{"formula": "Hf-Pd-In compound HfPdIn₅", "sg": "P4/mmm", "xc": "r²SCAN", "mean Bader basin volume (Hf) [Å³]": 18.1, "mean Bader basin volume (Pd) [Å³]": 20.6, "mean Bader basin volume (In) [Å³]": 23.2}
{"formula": "BiFeSe", "sg": "Pbca", "xc": "r²SCAN", "mean Bader basin volume (Fe) [Å³]": 13.4, "mean Bader basin volume (Bi) [Å³]": 28.3, "mean Bader basin volume (Se) [Å³]": 25.8}
{"formula": "Ca₃Cu₂Ge₂P₄", "sg": "P-3m1", "xc": "r2SCAN+rVV10", "mean Bader basin volume (Ca) [Å³]": 13.2, "mean Bader basin volume (Cu) [Å³]": 15.4, "mean Bader basin volume (Ge) [Å³]": 23.9, "mean Bader basin volume (P) [Å³]": 26.3}
{"formula": "Er-Fe-Ga compound ErFe₆Ga₆", "sg": "Immm", "xc": "r²SCAN", "mean Bader basin volume (Er) [Å³]": 14.8, "mean Bader basin volume (Fe) [Å³]": 12.7, "mean Bader basin volume (Ga) [Å³]": 15.4}
{"formula": "lithium actinium titanium oxide (LiAc₃Ti₂O₉)", "sg": "P-3m1", "xc": "r²SCAN", "mean Bader basin volume (Li) [Å³]": 2.7, "mean Bader basin volume (Ac) [Å³]": 20.1, "mean Bader basin volume (Ti) [Å³]": 6.5, "mean Bader basin volume (O) [Å³]": 12.4}
{"formula": "VCu5Au6", "sg": "Immm", "xc": "r²SCAN", "mean Bader basin volume (V) [Å³]": 10.4, "mean Bader basin volume (Cu) [Å³]": 11.2, "mean Bader basin volume (Au) [Å³]": 18.7}
{"formula": "V-Mo compound V₂Mo", "sg": "I4/mmm", "xc": "r²SCAN", "mean Bader basin volume (V) [Å³]": 11.9, "mean Bader basin volume (Mo) [Å³]": 18.1}
{"formula": "bismuth indium oxide (Bi₂InO₆)", "sg": "P321", "xc": "r²SCAN", "mean Bader basin volume (Bi) [Å³]": 14.2, "mean Bader basin volume (In) [Å³]": 11.5, "mean Bader basin volume (O) [Å³]": 14.0}